| crystal | space group | case | method | calculated minimum direct energy gap [eV] |
|---|---|---|---|---|
| Cs2AgVS4 | #70 | on the r2SCAN+rVV10 structure | DD-r2SCANH with spin-orbit coupling | 3.46 |